Calculated properties

* Ba5Ru2O10 [P63/mmc], (11-20) surface: r2SCAN surface energy per unit area 0.73 J/m2
* PbZnF6 [R-3]: r2SCAN incompressibility 26 GPa